DFT results

* fluorinated α-Al<sub>2</sub>O<sub>3</sub>(0001) with 15.3×10¹⁴ F/cm², ligand transfer F* + GeCl4 → Cl* + GeFCl3, which hands Cl to a top Al atom (originally bonded to 3 O and 3 F), 1.37 nm² cell: ωB97M-V//r²SCAN+rVV10 (remark: r2SCAN+rVV10 missed its lab check on barriers; a lower path may exist; a surface atom is also pulled from its site) reaction barrier with respect to the adsorbed reactant 3.38 eV, transition-state energy relative to the separated reactants 3.04 eV, reverse activation barrier relative to the adsorbed products 0.95 eV, overall energy barrier, desorption included (largest energy rise from any state to any later state) 3.38 eV
* the gas-phase dissociative ionization e⁻ + TaF5(OMe2) → TaF5⁺ + Me2O + 2 e⁻: r²SCAN-D4//ωB97X-D3(BJ) (remark: not checked against measurements) thermochemical threshold E<sub>th</sub>(0 K) 14.40 eV